DFT (LDA) gives Zr2HfS6 (P-3m1) ((0001) plane strained biaxially by -4.5%, remaining dimensions unchanged) an E(ε) − E(0) of 86.37 meV/atom and a ⟨σ_∥⟩ (tension positive) of -19.23 GPa.